DFT results

At the r²SCAN level, a Ga atom (bonded to 4 O; 3.78 Å from the defect) at an O vacancy holding two H (charge 0; as two H on metals; the missing O was bonded to 3 Zn; nearest metals Zn at 1.6 Å, Zn at 2.1 Å, Zn at 2.3 Å, Zn at 3.1 Å and In at 3.7 Å) in non-crystalline InGaZnO4 formed by cooling at 270 kelvin per picosecond (remark: not checked against measurements; a learned potential made the glass; with the core hole its sign may differ) shows a Ga 1s BE shift (initial state only) vs. mean Ga BE of the defect-free film of 0.36 eV and a Ga 1s binding energy shift in the initial-state approximation, relative to the same atom without the defect of -0.04 eV.